Computed values

glassy (HfO<sub>2</sub>)<sub>0.62</sub>(ZrO<sub>2</sub>)<sub>0.28</sub>(SiO<sub>2</sub>)<sub>0.1</sub> / r²SCAN+rVV10 (remark: a learned potential made the glass) / mass density (ρ) 7.622 g/cm³ / modulus of elasticity 130 GPa / average coordination number of the cations 6.21 / mean bond length ⟨d⟩ 2.081 Å / formation energy relative to the pure elements -3.62 eV per atom
amorphous Al32P23Si23B22 oxide / r²SCAN (remark: a learned potential made the glass) / total dielectric constant (electronic + ionic) 4.62
glassy (Al<sub>2</sub>O<sub>3</sub>)<sub>0.527</sub>(TiO<sub>2</sub>)<sub>0.366</sub>(HfO<sub>2</sub>)<sub>0.107</sub> / r²SCAN+rVV10 (remark: a learned potential made the glass) / mass density (ρ) 3.961 g/cm³ / modulus of elasticity 158 GPa / average coordination number of the cations 4.99 / mean bond length ⟨d⟩ 1.875 Å / formation energy relative to the pure elements -3.27 eV per atom
glassy In<sub>19</sub>Ge<sub>47</sub>Se<sub>34</sub> / r²SCAN with HSE06's shift (remark: a learned potential made the glass) / RI at 1550 nm 4.093
glassy C<sub>56</sub>H<sub>44</sub> (at.%, 1.779 g/cc) / r²SCAN+rVV10 (remark: a learned potential made the glass) / modulus of elasticity 104 GPa / average atomic coordination 3.37 / mean bond length ⟨d⟩ 1.464 Å / formation energy relative to the pure elements 0.130 eV per atom / hydrostatic pressure 7.5 GPa
amorphous Zn58In42 oxide / r²SCAN+rVV10 (remark: a learned potential made the glass) / mass density (ρ) 6.276 g/cm³ / modulus of elasticity 102 GPa / average coordination number of the cations 4.72 / mean bond length ⟨d⟩ 2.067 Å / formation energy relative to the pure elements -1.64 eV per atom
glassy (Ta<sub>2</sub>O<sub>5</sub>)<sub>0.321</sub>(Al<sub>2</sub>O<sub>3</sub>)<sub>0.172</sub>(ZrO<sub>2</sub>)<sub>0.269</sub>(HfO<sub>2</sub>)<sub>0.239</sub> / r²SCAN+rVV10 (remark: a learned potential made the glass) / mass density (ρ) 6.810 g/cm³ / modulus of elasticity 116 GPa / average coordination number of the cations 5.74 / mean bond length ⟨d⟩ 1.998 Å / formation energy relative to the pure elements -3.28 eV per atom
glassy (SnO<sub>2</sub>)<sub>0.634</sub>(SiO<sub>2</sub>)<sub>0.273</sub>(In<sub>2</sub>O<sub>3</sub>)<sub>0.06</sub>(Ga<sub>2</sub>O<sub>3</sub>)<sub>0.033</sub> / r²SCAN (remark: a learned potential made the glass) / total dielectric constant (electronic + ionic) 11.2
glassy (HfO<sub>2</sub>)<sub>0.524</sub>(SiO<sub>2</sub>)<sub>0.429</sub>(La<sub>2</sub>O<sub>3</sub>)<sub>0.047</sub> / r²SCAN with HSE06's shift (remark: a learned potential made the glass) / calculated Tauc gap 5.93 eV / RI at 633 nm 1.837
glassy (Y<sub>2</sub>O<sub>3</sub>)<sub>0.543</sub>(Sc<sub>2</sub>O<sub>3</sub>)<sub>0.181</sub>(ZrO<sub>2</sub>)<sub>0.155</sub>(HfO<sub>2</sub>)<sub>0.121</sub> / r²SCAN (remark: a learned potential made the glass) / total dielectric constant (electronic + ionic) 18.2
glassy B<sub>67</sub>H<sub>33</sub> (at.%, 1.620 g/cc) / r²SCAN+rVV10 (remark: a learned potential made the glass) / modulus of elasticity 102 GPa / average atomic coordination 6.03 / mean bond length ⟨d⟩ 1.785 Å / formation energy relative to the pure elements 0.0672 eV per atom / hydrostatic pressure 1.4 GPa
glassy Ga<sub>14</sub>Si<sub>12</sub>Se<sub>29</sub>S<sub>45</sub> / r²SCAN+rVV10 (remark: a learned potential made the glass) / mass density (ρ) 3.054 g/cm³ / modulus of elasticity 16.5 GPa / average atomic coordination 2.63 / mean bond length ⟨d⟩ 2.255 Å / formation energy relative to the pure elements -0.386 eV per atom
amorphous Ge26In13Te61 / r²SCAN with HSE06's shift (remark: a learned potential made the glass; this method failed a lab check: Tauc gap, between like materials) / calculated Tauc gap 0.590 eV
glassy Ge<sub>15</sub>Te<sub>85</sub> / r²SCAN+D3 (remark: a learned potential made the glass) / energy of formation (E<sub>form</sub>) 0.0873 eV per atom
glassy (HfO<sub>2</sub>)<sub>0.578</sub>(SiO<sub>2</sub>)<sub>0.311</sub>(Nb<sub>2</sub>O<sub>5</sub>)<sub>0.111</sub> / r²SCAN (remark: a learned potential made the glass) / total dielectric constant (electronic + ionic) 12.3
amorphous Nb46La35Hf19 oxide / r²SCAN with HSE06's shift (remark: a learned potential made the glass) / calculated Tauc gap 4.41 eV / RI at 633 nm 2.136